Calculated properties

Calculations on TaAsO (space group P21/c) with MACE-MPA-0 (machine-learned potential) yield an average volume per atom of 15.9 Å³/atom.
Calculations on 3R-MoS2 (space group R3m) (+1.5% biaxial strain in the (0001) plane) with PBE+D3(BJ) yield an out-of-plane strain normal to (0001) of -0.789 %.
Calculations on SnHfSi2O8 (space group Pm) with AM05 yield a theoretical bandgap energy of 2.14 eV.
Calculations on La2FeCoO6 (space group P-1) with PET-OMat-S (machine-learned potential) yield an average volume per atom of 11.8 Å³/atom.